DFT results

Task: estimate the MACE-MPA-0 (machine-learned potential) result for orthorhombic Ga3AlN2P2 (space group Cmm2).
Answer: atomic volume 15.7 Å³/atom